Ni$_{5}$PdS$_{4}$ (C2) | DFT (r2SCAN) | volume: 13.8 Å3/atom
Ga$_{2}$Al$_{2}$Sb$_{3}$As (P$\bar{4}$m2) | r2SCANh | volume: 27.2 Å3/atom
WRe$_{6}$Pt (P$\bar{6}$m2) | DFT (r2SCAN) | volume: 14.8 Å3/atom
LaMgSiN$_{3}$ (Cc) | hybrid DFT (HSE06) | volume: 13.4 Å3/atom